Simulation summary

MS0 predicts that a neutral platinum monovacancy (V_Pt) in intermetallic MoPtNi4 (space group #216) (24-atom supercell, elemental reference states) (remark: doubtful: it includes the strain energy of another functional's geometry) has an energy of formation of 3.1 eV.
PET-OMat-S (machine-learned potential) predicts that neutral copper on the iridium site (Cu_Ir) (site 2 of 2) in Ti2Ir2CoCuAl2 (space group #115) (32-atom supercell, elemental reference states) has an energy of formation of 1.6 eV.